Formula	Symmetry	Method	Result
Eu2CoAl4Si2	I4/mmm	DFT (r2SCAN)	ρ_calc 5.11 g cm⁻³; energy relative to competing phases -7 meV per atom; E_coh per atom 4.17 eV per atom; electronic DOS g(E_F) 0.57 per eV per atom
Ge2SiS6	Ibam	r2SCAN+rVV10	E_form -0.47 eV per atom
Tl2Cu2ZrTe4	C2/m	r2SCAN+rVV10	shear modulus G 19 GPa; elastic modulus 49 GPa
Dy4Pd3AgBi4	P-43m	DFT (r2SCAN)	E_form -0.90 eV per atom
Cu2HgGeSe3S	Cm	hybrid DFT (HSE06)	calculated minimum direct band gap 0.62 eV; calculated energy gap including spin-orbit interaction 0.58 eV
La2MgNi9	R3m	DFT (r2SCAN)	incompressibility 129 GPa
Ir2ZrIn	I4/mmm	DFT (r2SCAN)	total magnetic moment per atom 0.00 μ_B/atom
Co2VSe3	P21/m	DFT (r2SCAN)	incompressibility 24 GPa